| Formula | Symmetry | Theory | Remark | Energy relative to the composition-weighted average of Ga5AlN3As3 and In5AlN3As3 in their P31m forms [meV/atom] |
|---|---|---|---|---|
| trigonal InGa4AlN3As3 | P3, No. 143 | BLYP | doubtful: it includes the strain energy of another functional's geometry | -66.50 |